Calculated properties

With PET-MAD-S 1.6 (machine-learned potential), we obtain for M'-YTaO4 (under +3% shear between [010] and [100]) a lowest q = 0 optical phonon frequency ν_opt (minus sign if imaginary) of 117.4 cm⁻¹.

With DFT (r2SCAN), we obtain for In4BNP4 [R3m] a lowest q = 0 optical phonon frequency ν_opt (minus sign if imaginary) of 39.59 cm⁻¹.

Calculations on Zr2Ti3VO2 [Imm2, #44] with DFT (PBEsol) yield a lowest q = 0 optical phonon frequency ν_opt (minus sign if imaginary) of 139.9 cm⁻¹.

Calculations on ZrSnSSe3 [Cm] with DFT (LDA) yield a lowest q = 0 optical phonon frequency ν_opt (minus sign if imaginary) of 26.93 cm⁻¹.